DFT results

PBEsol on HSE06 geometries run on baddeleyite (O₂Zr), scandium–hydrogen complex (Sc_Zr–Hᵢ), charge +1, spin 1/2, about C1 symmetry, nucleus: Zr with 7 O at 2.02 to 2.29 Å, 2.18 Å from the atom with the most spin (remark: a lower, rearranged state exists; the isotropic part is numerically unsure by about 3 MHz; the isotropic part lacks core polarization) finished: isotropic ⁹¹Zr hyperfine coupling a = 7.38 MHz